{"formula": "GeSSe", "case": "2D slab, constrained to the SnSSe lattice", "xc": "MS2", "remark": "doubtful", "electron affinity χ [eV]": 6.14}
{"formula": "PbO", "case": "sheet", "xc": "DFT-PBEsol", "electron affinity χ [eV]": 2.09}
{"formula": "GeSb2S4", "case": "2D slab", "xc": "rev-vdW-DF2", "remark": "doubtful", "electron affinity χ [eV]": 6.11}
{"formula": "GST124", "case": "2D slab", "xc": "HSEsol", "electron affinity χ [eV]": 4.25}
{"formula": "calcium bromide", "case": "2D slab, constrained to the PbBr2 lattice", "xc": "PBE0@PBE", "electron affinity χ [eV]": 1.78}
{"formula": "MoSeTe", "case": "2D slab", "xc": "WC", "remark": "doubtful", "electron affinity χ [eV]": 4.24}
{"formula": "bismuth(III) selenide", "case": "2D slab", "xc": "DFT-r2SCAN", "electron affinity χ [eV]": 5.03}
{"formula": "GaSe", "case": "sheet", "xc": "rSCAN", "electron affinity χ [eV]": 3.67}
{"formula": "CdMnCl4", "case": "2D slab", "xc": "DFT-PBE", "electron affinity χ [eV]": 4.22}
{"formula": "ordered GaSe0.5S0.5", "case": "2D slab, +0.5% equibiaxial in-plane strain", "xc": "HSE06@PBE", "remark": "doubtful", "electron affinity χ [eV]": 3.47}
{"formula": "ordered HfS0.5Se1.5", "case": "2D slab", "xc": "DFT-PBEsol", "electron affinity χ [eV]": 5.12}
{"formula": "Zn2NBr", "case": "2D slab, -2% equibiaxial in-plane strain", "xc": "HSE06@PBE", "remark": "doubtful", "electron affinity χ [eV]": 3.26}
{"formula": "Bi3ScSe3Te3", "case": "sheet", "xc": "DFT (LDA)", "remark": "doubtful", "electron affinity χ [eV]": 5.39}
{"formula": "tungsten disulfide", "case": "2D slab, +0.5% equibiaxial in-plane strain", "xc": "DFT-PBE", "electron affinity χ [eV]": 4.00}
{"formula": "InTe", "case": "sheet", "xc": "DFT-PBEsol", "electron affinity χ [eV]": 3.92}
{"formula": "tin disulfide", "case": "2D slab", "xc": "DFT-r2SCAN", "electron affinity χ [eV]": 5.15}